DFT results

Formula	System	Functional	Minimum bond distance r_min(Ir–Ir) [Å]	Length of the longest iridium–iridium bond [Å]	Ir–C bond length to the adsorbate [Å]
bare Ir(111)	surface Ir atom (bonded to 9 Ir, and to C of the adsorbate; 0.1 Å above the adsorbate-free surface's top heavy atom) beside intact adsorbed pyridine, coverage 0.98 per nm²	r2SCAN+rVV10	2.70	2.77	2.17